1. CsTiWO$_8$As (space group P3): DD-r2SCANH with spin-orbit coupling excess of the least direct gap over the band gap by DD-r2SCANH 0.00 eV
2. Zn2Ga2O5 (space group Cm): DD-r2SCANH with spin-orbit coupling excess of the least direct gap over the band gap by DD-r2SCANH 0.00 eV